Relaxed structures from a DFT study of these cases:
- C on O's site with added H near the interface of amorphous HfO2 on amorphous InGaZnO4
- C on O's site near the interface of amorphous HfO2 on amorphous InGaZnO4

They can include metastable forms and reference structures, such as a clean host or a free molecule. Learned potentials proposed many of the starting structures, and made any amorphous part.

A periodic cell (CGa20HHf40In20O159Zn20, charge +2, net moment 1 μB), relaxed in r2SCAN:
261
Lattice="11 0 0 0 11 0 0 0 26.3517" pbc="T T T"
O 7.898 1.1 0.119
O 6.08 8.367 0.099
O 4.478 5.663 0.414
O 5.229 0.055 0.462
O 3.485 8.171 0.734
Ga 1.011 4.31 0.764
Zn 5.022 1.986 0.928
In 9.666 2.115 0.908
C 10.657 5.734 0.921
O 0.271 7.033 1.071
H 7.136 2.96 1.378
O 7.568 9.776 1.577
O 7.234 5.476 1.739
Zn 7.044 7.59 1.664
O 0.782 9.972 1.689
In 4.877 9.541 1.818
In 1.83 0.919 1.855
O 0.719 2.735 1.941
In 9.657 9.625 1.903
Zn 7.282 0.649 2.062
O 6.593 2.608 2.102
O 3.612 2.072 2.231
O 2.046 5.211 2.216
Ga 9.068 5.532 2.156
In 3.784 6.505 2.2
O 8.879 7.516 2.335
O 9.22 3.638 2.643
O 9.287 0.79 2.654
O 5.404 7.755 2.836
O 3.201 10.395 2.794
Ga 0.91 6.571 2.862
Zn 3.081 3.668 3.07
Zn 6.357 4.364 3.131
O 2.094 7.824 3.143
O 5.883 0.001 3.376
O 4.576 4.853 3.569
Ga 1.612 9.57 3.563
Zn 4.154 0.853 3.74
O 10.488 5.84 3.736
In 0.17 3.741 3.765
O 10.405 9.257 3.926
O 1.2 0.55 4.008
Zn 8.392 2.504 4.102
In 9.119 7.598 4.534
In 10.205 0.292 4.64
O 7.619 6.009 4.558
O 2 3.907 4.693
In 5.769 7.24 4.844
Ga 6.844 10.431 4.819
O 6.806 3.305 4.945
O 7.31 8.705 4.94
O 3.656 6.81 4.999
O 8.195 0.706 5.237
O 10.194 2.612 5.194
O 3.728 1.694 5.395
O 2.105 9.446 5.417
In 3.63 4.825 5.644
Ga 7.249 4.824 5.933
In 2.025 0.592 6.097
Zn 5.415 2.141 6.066
Ga 3.003 8.03 6.164
O 5.977 0.1 6.312
O 5.63 5.593 6.372
O 9.916 7.518 6.474
O 10.996 10.726 6.51
O 4.795 8.461 6.704
Zn 0.387 8.783 6.838
Ga 10.649 3.066 6.963
Ga 7.743 0.974 7.118
O 0.083 4.78 7.427
O 8.357 4.881 7.39
O 1.821 7.441 7.42
Ga 4.895 10.14 7.474
O 1.01 1.92 7.593
O 6.49 2.292 7.646
O 3.253 4.487 7.641
Ga 9.765 6.105 7.603
O 3.148 10.684 7.702
O 9.208 2.166 7.763
Zn 5.561 6.959 7.782
O 8.486 10.573 8.043
Zn 1.728 5.625 8.166
In 10.412 0.4 8.467
O 7.22 7.259 8.697
O 0.594 9.541 8.844
In 7.804 3.473 8.937
O 5.785 10.433 9.02
Zn 2.034 2.279 9.161
Ga 4.199 4.525 9.314
O 4.513 6.432 9.29
O 10.277 6.686 9.333
In 7.572 9.189 9.267
Ga 2.384 9.987 9.274
Zn 5.493 1.383 9.456
O 3.948 2.657 9.551
O 6.103 4.468 10.029
O 3.667 8.902 9.996
O 2.394 5.407 10.135
Ga 10.899 8.35 10.1
O 2.145 0.468 10.277
O 7.178 1.945 10.251
O 10.089 0.943 10.421
O 9.038 3.975 10.569
In 6.34 6.592 10.582
Ga 3.16 7.148 10.573
O 9.272 9.046 10.611
Ga 9.639 5.699 10.783
O 1.354 2.755 10.941
O 1.408 7.927 11.079
O 6.487 8.774 11.086
Ga 4.919 9.832 11.131
O 5.063 0.657 11.315
In 8.303 0.642 11.363
Zn 0.649 0.616 11.571
In 3.389 1.827 11.58
O 8.192 6.438 11.625
Zn 6.74 3.327 11.703
Ga 1.705 4.402 11.655
O 10.999 5.211 11.912
O 4.552 6.749 11.899
O 3.516 3.914 12.114
In 9.847 3.226 12.439
In 8.584 8.447 12.566
O 0.269 9.949 12.56
O 4.213 9.397 12.792
O 7.913 2.167 12.872
Ga 4.462 5.221 12.893
Ga 1.056 8.333 12.973
O 8.064 10.501 13.03
O 6.191 4.53 13.148
O 10.767 1.56 13.196
O 2.63 0.998 13.322
O 2.012 6.691 13.442
O 10.391 7.481 13.356
Zn 5.508 8.233 13.49
O 1.194 3.915 13.583
Zn 7.765 5.79 13.715
O 7.212 7.618 13.844
O 9.383 4.594 13.983
Zn 10.265 10.718 13.954
Hf 0.22 5.719 14.119
Zn 3.275 10.315 14.16
Hf 1.424 2.118 14.458
Hf 7.417 0.967 14.619
O 4.25 5.505 14.719
O 1.841 8.853 14.742
O 5.65 2.252 15.05
Hf 2.984 7.125 15.263
O 4.703 8.208 15.321
Hf 5.675 4.23 15.38
O 8.964 10.881 15.392
O 0.663 0.313 15.519
O 8.426 2.36 15.711
O 7.338 5.216 15.688
O 6.088 10.833 15.721
O 2.874 2.611 15.837
O 1.638 5.649 15.821
O 0.091 2.795 15.924
O 10.187 6.018 15.9
O 3.354 10.725 16.062
Hf 9.182 4.267 16.187
Hf 4.518 1.264 16.508
Hf 9.998 1.158 16.57
Hf 1.297 9.731 16.703
Hf 5.828 9.047 16.762
O 7.506 8.057 16.923
O 2.389 7.848 17.134
O 10.792 8.265 17.127
O 5.373 4.267 17.313
Hf 0.583 6.411 17.422
Hf 1.755 3.351 17.462
O 10.873 4.339 17.644
O 10.462 10.605 17.834
O 5.074 7.407 17.9
O 5.849 1.467 18.031
O 8.299 4.618 17.963
Hf 6.742 6.114 18.106
Hf 9.032 8.762 18.132
O 9.321 1.996 18.296
O 3.462 2.272 18.252
O 2.244 10.252 18.346
O 2.103 5.145 18.538
O 5.093 9.919 18.526
O 1.019 1.972 18.647
O 7.952 10.409 18.575
Hf 3.536 8.493 18.981
Hf 5.216 3.214 19.113
O 8.103 7.184 19.182
Hf 9.804 3.803 19.293
O 10.578 6.127 19.309
Hf 9.65 0.447 19.635
Hf 6.301 0.247 19.736
Hf 2.54 0.843 19.651
O 5.818 5.293 19.662
O 1.665 7.772 19.69
O 9.968 8.887 19.993
O 6.828 2.519 20.166
Hf 1.37 5.763 20.343
O 4.546 1.267 20.367
O 0.482 0.167 20.615
O 8.635 4.806 20.556
O 2.968 9.916 20.612
O 4.128 3.832 20.739
O 0.425 4.028 20.708
O 4.268 7.604 20.655
O 9.662 2.229 20.767
O 8.103 0.184 20.935
Hf 9.247 6.735 20.886
Hf 0.792 9.115 21.027
O 2.257 1.978 21.37
O 5.975 9.929 21.444
Hf 4.665 5.693 21.507
Hf 7.53 3.553 21.723
O 0.155 7.022 21.741
Hf 0.368 2.26 21.845
O 7.877 7.863 21.847
O 2.548 5.918 21.961
O 6.488 5.235 22.235
Hf 4.166 9.221 22.201
Hf 4.114 2.335 22.26
Hf 7.891 9.809 22.405
O 2.068 8.673 22.624
O 10.054 9.553 22.618
O 4.035 0.195 22.838
O 6.152 2.428 22.878
O 8.91 5.674 22.885
O 5.068 7.489 23.145
O 4.154 4.286 23.157
O 8.696 2.915 23.274
Hf 1.539 6.923 23.406
O 0.587 0.849 23.458
O 0.399 3.436 23.501
Hf 7.214 6.755 23.512
O 8.521 0.161 24.061
O 3.219 2.135 24.22
O 7.321 8.781 24.151
Hf 9.672 4.429 24.336
Hf 10.395 10.481 24.374
O 0.011 6.103 24.534
O 6.136 0.285 24.551
Hf 7.282 2.031 24.587
O 2.939 6.321 24.719
O 3.787 9.31 24.704
Hf 4.146 0.306 24.83
O 5.856 5.801 24.809
O 0.588 8.68 24.943
Hf 1.202 2.126 24.974
Hf 4.052 4.326 25.118
O 8.417 6.417 25.28
Hf 4.569 7.403 25.32
O 8.158 3.683 25.614
O 5.497 2.92 25.657
Hf 10.068 7.386 25.758
Hf 7.243 10.042 25.807
O 10.728 3.384 25.909
O 10.867 0.826 25.962
O 2.329 3.658 26.029
O 9.315 9.32 26.013
O 2.437 0.467 26.135
Zn 6.916 5.068 26.233
In 1.98 9.349 26.349

A periodic cell (CGa20HHf40In20O159Zn20, charge +3), relaxed in r2SCAN:
261
Lattice="11 0 0 0 11 0 0 0 26.3517" pbc="T T T"
O 7.885 0.98 0.044
O 6.104 8.341 0.217
O 4.456 5.667 0.423
O 5.287 10.994 0.418
Ga 1.119 4.537 0.749
O 3.472 8.232 0.728
In 9.509 2.361 0.843
C 10.982 6.223 0.787
O 0.24 7.429 0.789
H 9.891 5.988 0.872
Zn 5.314 1.931 1.058
O 7.81 9.724 1.627
O 0.792 2.698 1.71
In 9.853 9.191 1.702
O 0.858 9.968 1.662
Zn 7.041 7.551 1.768
In 1.897 0.89 1.852
O 7.207 5.493 1.886
In 4.791 9.571 1.861
Zn 7.441 0.596 2.084
In 3.634 6.541 2.119
O 3.72 2.004 2.268
O 6.729 2.493 2.27
O 2.078 5.102 2.269
O 8.859 7.437 2.521
O 9.401 3.816 2.626
O 9.263 1.145 2.794
Zn 6.106 4.179 2.9
Ga 8.878 5.566 2.928
O 5.285 7.74 2.899
Zn 3.114 3.625 2.997
O 3.121 10.386 2.956
O 1.965 7.549 3.087
O 5.902 10.878 3.226
Ga 1.575 9.288 3.47
O 4.518 4.928 3.646
In 0.187 3.091 3.67
Zn 8.199 2.548 3.83
O 10.494 9.346 3.839
Zn 4.236 0.848 3.857
Ga 1.37 5.968 3.967
O 10.522 5.987 4.033
O 1.087 1.037 4.075
In 10.114 0.307 4.633
O 1.756 4.09 4.563
O 7.819 5.95 4.577
In 9.302 7.734 4.667
In 5.876 7.152 4.77
Ga 6.747 10.346 4.774
O 6.795 3.269 4.989
O 7.335 8.652 4.993
O 9.981 2.634 5.276
O 2.713 6.353 5.293
O 1.962 9.379 5.341
O 8.079 0.523 5.357
O 3.677 2.127 5.365
In 3.602 4.463 5.686
O 5.351 0.025 5.785
Ga 7.266 4.771 5.913
In 1.955 0.664 6.04
Zn 5.494 2.064 6.003
O 5.603 5.629 6.218
Ga 2.79 7.933 6.175
O 4.645 8.28 6.453
O 10.96 10.807 6.519
O 9.871 7.647 6.656
Ga 10.619 3.168 6.935
Zn 0.337 8.9 6.983
Ga 7.95 1.015 7.162
Ga 4.748 10.031 7.205
O 8.29 4.896 7.429
O 0.046 4.868 7.463
O 1.008 2.015 7.557
O 6.522 2.117 7.617
O 3.036 10.617 7.587
O 3.209 4.46 7.702
Ga 9.69 6.147 7.676
Zn 5.487 6.929 7.718
O 1.817 7.625 7.699
O 9.251 2.246 7.859
Zn 1.731 5.699 8.138
O 8.59 10.646 8.182
In 10.501 0.526 8.569
O 7.164 7.263 8.619
O 5.825 10.375 8.599
O 0.513 9.625 8.918
In 7.751 3.454 8.961
Zn 2.08 2.34 9.104
In 7.537 9.193 9.183
Ga 2.356 9.957 9.223
Zn 5.511 1.243 9.326
O 4.496 6.419 9.258
Ga 4.179 4.502 9.361
O 10.199 6.717 9.406
O 3.997 2.611 9.511
O 6.088 4.47 10.021
O 3.648 8.892 9.963
Ga 10.842 8.386 10.142
O 2.118 0.465 10.201
O 2.388 5.404 10.153
O 7.128 1.904 10.259
O 10.087 1.07 10.524
In 6.33 6.609 10.529
Ga 3.129 7.14 10.538
O 8.921 3.991 10.641
O 9.211 9.109 10.636
Ga 9.606 5.693 10.838
O 1.409 2.743 10.917
O 6.447 8.8 11.002
O 5.023 0.538 11.149
O 1.384 7.941 11.071
Ga 4.841 9.74 11.173
In 8.277 0.585 11.349
In 3.42 1.794 11.504
Zn 0.684 0.625 11.582
O 8.155 6.471 11.635
Zn 6.782 3.333 11.699
Ga 1.73 4.38 11.661
O 10.981 5.14 11.918
O 4.556 6.749 11.868
O 3.583 3.896 12.044
In 9.831 3.178 12.424
In 8.581 8.458 12.585
O 0.279 9.961 12.572
O 4.18 9.343 12.832
O 7.92 2.138 12.882
Ga 4.497 5.209 12.854
Ga 1.056 8.331 12.964
O 8.08 10.501 13.071
O 10.814 1.578 13.239
O 6.231 4.537 13.153
O 2.68 1.007 13.291
O 10.392 7.459 13.326
O 2.003 6.695 13.431
Zn 5.505 8.191 13.504
O 1.283 3.934 13.577
Zn 7.792 5.796 13.713
O 7.219 7.622 13.868
O 9.396 4.572 14.001
Zn 10.302 10.737 13.983
Hf 0.231 5.701 14.106
Zn 3.254 10.32 14.166
Hf 1.472 2.132 14.44
Hf 7.477 0.982 14.642
O 4.263 5.502 14.68
O 1.847 8.855 14.742
O 5.705 2.269 15.044
Hf 2.992 7.114 15.241
O 4.721 8.185 15.332
Hf 5.699 4.248 15.361
O 9.028 10.915 15.438
O 0.716 0.331 15.557
O 7.355 5.248 15.739
O 6.115 10.838 15.693
O 8.484 2.38 15.758
O 2.923 2.623 15.822
O 1.656 5.639 15.82
O 0.16 2.827 15.928
O 10.212 6.031 15.9
O 3.389 10.715 16.073
Hf 9.204 4.287 16.209
Hf 4.541 1.28 16.47
Hf 10.069 1.195 16.626
Hf 5.856 9.068 16.722
Hf 1.344 9.729 16.707
O 7.558 8.124 16.901
O 2.434 7.845 17.114
O 10.826 8.286 17.142
O 5.374 4.266 17.292
Hf 1.773 3.363 17.436
Hf 0.608 6.422 17.417
O 10.878 4.35 17.669
O 5.13 7.406 17.9
O 10.473 10.62 17.892
O 5.859 1.453 17.994
O 8.319 4.646 18.018
Hf 6.794 6.133 18.084
Hf 9.065 8.815 18.119
O 3.49 2.288 18.231
O 9.39 2.044 18.363
O 2.264 10.227 18.377
O 2.119 5.153 18.528
O 5.141 9.914 18.513
O 1.067 1.929 18.579
O 7.988 10.456 18.603
Hf 3.64 8.471 18.973
Hf 5.248 3.196 19.061
O 8.126 7.233 19.158
Hf 9.798 3.9 19.346
O 10.587 6.15 19.324
Hf 2.573 0.872 19.617
O 5.883 5.264 19.642
O 1.751 7.751 19.616
Hf 6.319 0.251 19.718
Hf 9.648 0.479 19.685
O 10.013 8.894 20.044
O 6.879 2.462 20.088
O 4.563 1.278 20.34
Hf 1.369 5.756 20.32
O 3.005 9.926 20.612
O 0.459 0.175 20.671
O 4.17 3.815 20.701
O 0.48 4.004 20.672
O 8.73 4.916 20.739
O 4.322 7.589 20.679
O 9.603 2.292 20.869
Hf 9.236 6.978 20.917
Hf 0.965 9.086 20.9
O 8.125 0.111 20.995
O 2.282 1.996 21.338
Hf 4.7 5.641 21.427
O 5.884 10.032 21.444
Hf 7.555 3.508 21.65
O 0.255 7.118 21.688
O 7.661 8.009 21.784
Hf 0.397 2.286 21.855
O 2.6 5.874 21.913
Hf 4.133 2.331 22.248
O 6.542 5.222 22.213
Hf 4.142 9.281 22.27
Hf 7.646 9.926 22.532
O 2.135 8.674 22.572
O 6.198 2.352 22.821
O 4.023 0.246 22.885
O 9.052 6.288 22.961
O 9.77 9.26 23.018
O 4.246 4.296 23.137
O 5.152 7.601 23.245
O 8.604 3.259 23.349
Hf 1.657 6.907 23.366
O 0.693 0.926 23.46
O 0.387 3.483 23.502
Hf 7.086 6.74 23.458
O 8.638 0.467 23.827
O 3.23 2.205 24.212
O 7.594 8.615 24.313
O 6.272 0.026 24.394
Hf 9.702 4.596 24.446
Hf 10.404 10.746 24.407
O 0.09 6.225 24.465
Hf 9.739 7.818 24.517
Hf 7.327 2.003 24.574
O 3.03 6.347 24.686
O 3.822 9.352 24.716
O 0.604 8.875 24.756
Hf 4.226 0.387 24.88
O 5.925 5.75 24.894
Hf 1.24 2.3 25.005
Hf 4.173 4.281 25.108
O 8.551 6.241 25.309
Hf 4.599 7.409 25.385
O 5.46 2.658 25.576
O 8.236 3.549 25.779
O 10.776 1.089 25.911
O 10.782 3.712 25.945
O 9.372 9.42 25.897
Hf 7.275 9.972 25.928
O 2.389 3.791 25.983
O 2.442 0.482 26.103
In 1.951 9.335 26.225
Zn 7.166 5.129 26.343

A periodic cell (CGa20HHf40In20O159Zn20, charge +3), relaxed in r2SCAN:
261
Lattice="11 0 0 0 11 0 0 0 26.3517" pbc="T T T"
O 7.779 0.992 0.033
O 6.024 8.285 0.133
O 5.269 10.948 0.398
O 4.302 5.626 0.467
O 10.081 7.861 0.517
O 3.353 8.106 0.724
In 9.494 2.328 0.867
Ga 1.252 4.118 0.899
H 9.775 5.907 0.899
Zn 5.287 1.901 1.01
C 9.999 6.857 1.413
Zn 6.992 7.429 1.613
O 7.685 9.588 1.588
In 9.788 9.78 1.608
O 0.868 10.04 1.575
In 1.903 0.899 1.798
In 4.809 9.399 1.765
O 7.016 5.302 1.881
O 0.759 2.675 2.019
Zn 7.329 0.486 2.057
O 3.709 1.959 2.221
O 1.653 5.271 2.207
In 3.553 6.403 2.302
O 8.843 7.117 2.316
O 6.653 2.302 2.392
O 9.33 0.808 2.499
O 9.232 3.636 2.739
Ga 0.488 6.67 2.668
O 5.35 7.603 2.782
O 3.208 10.283 2.773
Zn 5.955 3.993 2.935
Ga 8.551 5.333 2.995
O 1.862 7.729 3.083
O 5.896 10.678 3.324
Ga 1.587 9.517 3.499
Zn 3.123 3.12 3.581
O 4.339 4.7 3.578
Zn 4.274 0.64 3.697
O 10.35 9.262 3.741
In 0.18 3.799 3.806
Zn 8.118 2.384 3.901
O 1.23 0.496 3.952
O 10.385 5.813 3.983
In 10.211 0.352 4.524
O 7.733 5.972 4.58
In 9.242 7.685 4.649
In 5.76 7.263 4.791
Ga 6.878 10.349 4.817
O 1.943 3.858 4.869
O 3.63 6.855 4.875
O 6.72 3.309 4.991
O 7.362 8.623 4.962
O 8.177 0.686 5.148
O 3.728 1.675 5.231
O 10.242 2.55 5.169
O 2.066 9.414 5.371
In 3.577 4.934 5.666
In 1.995 0.565 6.037
Zn 5.389 2.132 6.037
Ga 7.213 4.791 5.951
Ga 3.001 8.034 6.112
O 5.957 0.095 6.239
O 5.639 5.696 6.291
O 10.962 10.714 6.428
O 9.923 7.567 6.588
O 4.793 8.466 6.638
Ga 10.682 3.037 6.91
Zn 0.436 8.794 6.856
Ga 7.754 0.999 7.056
O 8.318 4.902 7.404
O 1.859 7.403 7.381
Ga 4.896 10.144 7.432
O 0.072 4.75 7.45
O 1.023 1.881 7.58
O 6.473 2.269 7.634
O 3.284 4.507 7.641
Ga 9.766 6.082 7.625
O 3.143 10.682 7.644
O 9.204 2.175 7.721
Zn 5.561 7.001 7.775
O 8.474 10.576 7.969
Zn 1.719 5.606 8.184
In 10.403 0.388 8.407
O 7.218 7.29 8.688
O 0.614 9.54 8.812
In 7.823 3.453 8.931
O 5.782 10.436 8.976
Zn 2.035 2.269 9.154
In 7.582 9.222 9.249
Ga 2.401 10.006 9.247
Ga 4.218 4.532 9.325
O 4.528 6.442 9.282
O 10.295 6.671 9.346
Zn 5.506 1.388 9.439
O 3.952 2.667 9.54
O 6.119 4.478 10.026
O 3.678 8.91 9.965
O 2.402 5.42 10.137
Ga 10.91 8.352 10.079
O 2.162 0.472 10.266
O 7.189 1.946 10.254
O 10.103 0.929 10.37
O 9.005 3.985 10.607
In 6.357 6.612 10.567
Ga 3.17 7.162 10.563
O 9.287 9.059 10.588
Ga 9.637 5.706 10.798
O 1.372 2.76 10.94
O 1.417 7.949 11.069
O 6.503 8.807 11.079
Ga 4.919 9.841 11.113
O 5.066 0.661 11.29
In 8.341 0.67 11.369
Zn 0.647 0.626 11.546
In 3.403 1.839 11.571
O 8.198 6.466 11.631
Zn 6.792 3.371 11.695
Ga 1.716 4.41 11.658
O 10.999 5.212 11.922
O 4.571 6.764 11.889
O 3.534 3.93 12.107
In 9.859 3.262 12.476
In 8.603 8.476 12.553
O 0.281 9.979 12.575
O 4.205 9.398 12.769
O 7.934 2.193 12.887
Ga 4.489 5.232 12.882
Ga 1.064 8.357 12.962
O 8.141 10.536 13.051
O 10.778 1.576 13.186
O 6.229 4.568 13.158
O 2.658 1.028 13.331
O 2.018 6.713 13.436
O 10.403 7.498 13.352
Zn 5.518 8.243 13.454
O 1.201 3.934 13.588
Zn 7.789 5.842 13.737
O 7.231 7.667 13.85
O 9.389 4.626 14.022
Zn 10.259 10.746 13.966
Hf 0.235 5.746 14.127
Zn 3.286 10.33 14.138
Hf 1.426 2.13 14.453
Hf 7.455 1.017 14.639
O 4.266 5.52 14.708
O 1.858 8.877 14.736
O 5.681 2.293 15.043
Hf 3.004 7.141 15.245
O 4.73 8.22 15.3
Hf 5.71 4.272 15.372
O 8.99 10.941 15.441
O 0.672 0.351 15.551
O 7.359 5.279 15.744
O 6.1 10.861 15.684
O 8.443 2.41 15.765
O 2.877 2.635 15.825
O 1.651 5.675 15.825
O 0.107 2.841 15.937
O 10.206 6.061 15.921
O 3.369 10.739 16.052
Hf 9.205 4.311 16.222
Hf 4.518 1.3 16.467
Hf 10.027 1.208 16.635
Hf 5.864 9.081 16.707
Hf 1.344 9.758 16.688
O 7.56 8.129 16.918
O 2.439 7.877 17.113
O 10.827 8.318 17.151
O 5.376 4.289 17.299
Hf 1.758 3.384 17.444
Hf 0.603 6.452 17.429
O 10.872 4.375 17.678
O 5.119 7.426 17.883
O 10.459 10.648 17.905
O 5.847 1.471 17.988
O 8.312 4.676 18.027
Hf 6.79 6.166 18.109
Hf 9.063 8.827 18.142
O 3.48 2.309 18.229
O 9.373 2.073 18.374
O 2.263 10.26 18.357
O 2.114 5.175 18.53
O 5.132 9.928 18.493
O 1.053 1.96 18.599
O 7.979 10.474 18.588
Hf 3.622 8.496 18.949
Hf 5.247 3.216 19.06
O 8.109 7.264 19.197
O 10.571 6.175 19.328
Hf 9.784 3.935 19.353
Hf 2.558 0.891 19.615
O 1.729 7.776 19.604
Hf 6.311 0.259 19.704
Hf 9.637 0.504 19.692
O 5.874 5.292 19.658
O 6.868 2.485 20.097
O 9.999 8.919 20.067
O 4.553 1.281 20.33
Hf 1.363 5.789 20.32
O 2.986 9.927 20.594
O 0.452 0.197 20.669
O 4.169 3.831 20.696
O 0.465 4.042 20.686
O 4.303 7.609 20.67
O 8.719 4.947 20.75
O 9.591 2.317 20.884
Hf 0.953 9.107 20.904
O 8.106 0.107 20.979
Hf 9.216 6.996 20.97
O 2.275 2.029 21.327
O 5.877 10.021 21.422
Hf 4.684 5.658 21.45
Hf 7.545 3.543 21.664
O 0.24 7.129 21.689
Hf 0.391 2.335 21.847
O 7.64 8.002 21.839
O 2.577 5.904 21.917
Hf 4.145 2.331 22.216
O 6.525 5.238 22.235
Hf 4.141 9.234 22.228
Hf 7.636 9.943 22.533
O 2.117 8.687 22.578
O 6.196 2.361 22.822
O 4.003 0.203 22.853
O 9.048 6.282 23.016
O 9.738 9.292 23.048
O 4.23 4.287 23.121
O 5.12 7.565 23.26
O 0.745 0.956 23.411
O 8.573 3.363 23.383
Hf 1.585 6.93 23.372
O 0.365 3.512 23.549
Hf 7.083 6.725 23.519
O 8.639 0.604 23.689
O 3.275 2.188 24.163
O 6.271 0.005 24.324
Hf 10.357 10.797 24.306
O 7.608 8.601 24.361
Hf 9.713 4.664 24.506
O 0.049 6.309 24.543
Hf 7.349 2.019 24.553
O 2.961 6.244 24.643
O 3.78 9.326 24.748
Hf 4.216 0.343 24.826
Hf 9.686 7.883 24.752
O 0.559 8.958 24.775
Hf 1.286 2.264 24.927
O 5.849 5.695 24.936
Hf 4.164 4.252 25.097
O 8.44 6.191 25.328
Hf 4.48 7.324 25.42
O 5.498 2.703 25.592
O 8.303 3.507 25.82
O 9.274 9.834 25.784
O 10.791 1.216 25.867
Hf 7.184 9.98 25.895
O 2.439 0.516 26.039
O 2.487 3.55 26.08
O 10.823 3.904 26.128
In 1.963 9.376 26.193
Zn 7.094 4.996 26.325
